Computed values

HSE predicts that an H2O impurity (one molecule, intact or as two OH) in amorphous InGaZnO₄ from a 3 K/ps quench (at a site beside a void where it rests at charge 0 as two hydroxyls, with O bonded to Ga at 1.90 Å, In at 2.29 Å, and O bonded to Ga at 1.99 Å, Ga at 2.05 Å, Zn at 2.21 Å) (remark: a learned potential made the glass; not checked against measurements, and a related check on crystals missed; one site in one model) has a ΔE(molecule → 2 OH) of -0.43 eV.